Computed values

At the HSE06 on r²SCAN geometries level, an O atom (neighbours Ga at 1.85 Å (which has 4 O), Zn at 1.93 Å (4 O), Zn at 2.08 Å (4 O); 2.67 Å from the defect) at interstitial H (charge -1; as H on metal; nearest metals Zn at 1.6 Å, Zn at 1.7 Å, Zn at 2.8 Å, Zn at 3.1 Å and Zn at 3.2 Å) in amorphous oxide of Ga and Zn in the atomic ratio 1:5 (remark: such values missed their lab check; a learned potential made the glass; usually not the lowest form at this charge; includes a lasting rearrangement of the glass) shows an oxygen-17 quadrupolar coupling C_Q of 5.49 MHz and an EFG asymmetry parameter η of 0.75.
At the LAK on r²SCAN geometries level, an O atom (bonded to 3 Ga; 2.87 Å from the defect) at two interstitial H from a split H2 (charge 0; as one H on metal and a hydroxyl; the metals nearest to either H are Ga at 1.6 Å, Ga at 2.4 Å, Ga at 2.5 Å, Zn at 2.8 Å and Ga at 3.0 Å) in amorphous oxide of Ga and Zn in the atomic ratio 5:1 (remark: such values missed their lab check; a learned potential made the glass) shows an oxygen-17 quadrupolar coupling C_Q of 4.77 MHz.
At the HSE06 on r²SCAN geometries level, an O atom (bonded to 1 In and 2 Ga; 3.72 Å from the defect) at an O vacancy with one H 3.0 Å away (charge -1; as H on metal; the missing O was bonded to 3 Ga; the metals nearest to the vacant site are Ga at 1.4 Å, Ga at 1.7 Å, Ga at 2.2 Å, Ga at 3.5 Å and Ga at 3.5 Å) in amorphous oxide of In and Ga in the atomic ratio 1:5 (remark: such values missed their lab check; a learned potential made the glass; metals trap two of the electrons, and in HSE06 such forms are almost never as stable as charge +1; includes a lasting rearrangement of the glass) shows an oxygen-17 quadrupolar coupling C_Q of 4.38 MHz.
According to LAK on r²SCAN geometries, an O atom (bonded to 1 In, 1 Ga and 1 Zn; 3.23 Å from the defect) at interstitial H (charge -1; as a hydroxyl; nearest metals Ga at 2.5 Å, In at 2.7 Å, In at 2.8 Å, In at 3.0 Å and Ga at 3.0 Å) in a-In–Ga–Zn–O with cation ratio In:Ga:Zn = 2:3:1 (remark: such values missed their lab check; a learned potential made the glass; it may ionize in a larger cell; metals trap two of the electrons, and in HSE06 such forms are almost never as stable as charge +1) has an oxygen-17 quadrupolar coupling C_Q of 3.89 MHz.
According to HSE06 on r²SCAN geometries, an O atom (bonded to 3 In and 1 Ga at 2.00 to 2.26 Å) in amorphous oxide of In and Ga in the atomic ratio 3:1 (quenched structure 5, no defects) (remark: such values missed their lab check; a learned potential made the glass) has an oxygen-17 quadrupolar coupling C_Q of -0.69 MHz.
According to LAK on r²SCAN geometries, an O atom (bonded to 2 Ga and 2 Zn; to 2 Ga and 1 Zn without the defect; 3.83 Å from the defect) at an O vacancy with one H 2.2 Å away (charge -1; as H on metal; the missing O was bonded to 2 Ga and 1 Zn; the metals nearest to the vacant site are Ga at 1.6 Å, Zn at 1.7 Å, Ga at 2.7 Å, Zn at 3.1 Å and Zn at 3.2 Å) in amorphous In-Ga-Zn oxide (In:Ga:Zn = 1:1:2) (remark: such values missed their lab check; a learned potential made the glass; metals trap two of the electrons, and in HSE06 such forms are almost never as stable as charge +1; includes a lasting rearrangement of the glass) has an oxygen-17 quadrupolar coupling C_Q of -2.56 MHz.
According to DFT-r2SCAN, an O atom (bonded to 2 In and 2 Ga; to 2 In and 1 Ga without the defect; 3.15 Å from the defect) at an O vacancy holding one H (charge -1; as H on metal; the missing O was bonded to 2 In, 1 Ga and 1 Zn; nearest metals Ga at 2.1 Å, In at 2.1 Å, Zn at 2.5 Å, In at 2.5 Å and In at 3.6 Å) in a-In–Ga–Zn–O with cation ratio In:Ga:Zn = 3:2:1 (remark: such values missed their lab check; a learned potential made the glass; metals trap two of the electrons, and in HSE06 such forms are almost never as stable as charge +1; includes a lasting rearrangement of the glass) has an oxygen-17 quadrupolar coupling C_Q of 3.18 MHz and an EFG asymmetry parameter η of 0.72.
At the HSE06 on r²SCAN geometries level, an O atom (bonded to 2 In and 1 Ga; to 3 In and 1 Ga without the defect; 2.53 Å from the defect) at interstitial H (charge -1; as H on metal; nearest metals In at 1.7 Å, In at 2.3 Å, Ga at 3.0 Å, In at 3.1 Å and Ga at 3.1 Å) in amorphous In-Ga oxide (In:Ga = 1:2) (remark: such values missed their lab check; a learned potential made the glass; usually not the lowest form at this charge) shows an oxygen-17 quadrupolar coupling C_Q of 3.94 MHz.
At the DFT-r2SCAN level, an O atom (of a hydroxyl; neighbours Ga at 1.97 Å (which has 4 O), Ga at 1.97 Å (5 O); H at 0.983 Å; 0.98 Å from the defect) at interstitial H (charge +1; as a hydroxyl; nearest metals Ga at 2.4 Å, Ga at 2.4 Å, Ga at 2.7 Å, In at 3.1 Å and Ga at 3.1 Å) in amorphous In-Ga-Zn oxide (In:Ga:Zn = 1:4:1) (remark: such values missed their lab check; a learned potential made the glass) shows an oxygen-17 quadrupolar coupling C_Q of 7.61 MHz and an EFG asymmetry parameter η of 0.29.
According to LAK on r²SCAN geometries, an O atom (bonded to 2 In, 1 Ga and 1 Zn; to 2 In, 1 Ga and 2 Zn without the defect; 3.17 Å from the defect) at interstitial H (charge -1; as a hydroxyl; nearest metals Zn at 2.5 Å, Ga at 2.7 Å, Zn at 2.7 Å, In at 2.9 Å and In at 2.9 Å) in amorphous In-Ga-Zn oxide (In:Ga:Zn = 2:1:3) (remark: such values missed their lab check; a learned potential made the glass; it may ionize in a larger cell; metals trap two of the electrons, and in HSE06 such forms are almost never as stable as charge +1; includes a lasting rearrangement of the glass) has an oxygen-17 quadrupolar coupling C_Q of -1.17 MHz.
At the LAK on r²SCAN geometries level, an O atom (bonded to 2 Ga and 1 Zn; 3.14 Å from the defect) at an O vacancy holding one H (charge -1; as H on metal; the missing O was bonded to 2 Ga and 1 Zn; nearest metals Ga at 1.2 Å, Ga at 1.8 Å, Zn at 2.1 Å, Ga at 3.4 Å and Ga at 3.7 Å) in amorphous oxide of Ga and Zn in the atomic ratio 1:1 (remark: such values missed their lab check; a learned potential made the glass; metals trap two of the electrons) shows an oxygen-17 quadrupolar coupling C_Q of 5.86 MHz.
At the DFT-r2SCAN level, an O atom (bonded to 2 In and 1 Ga; 2.70 Å from the defect) at an O vacancy holding two H (charge 0; as two H on metals; the missing O was bonded to 2 In and 2 Ga; nearest metals Ga at 2.0 Å, Ga at 2.0 Å, In at 2.6 Å, In at 2.6 Å and Ga at 3.5 Å) in amorphous In-Ga oxide (In:Ga = 2:1) (remark: such values missed their lab check; a learned potential made the glass) shows an oxygen-17 quadrupolar coupling C_Q of 4.64 MHz and an EFG asymmetry parameter η of 0.29.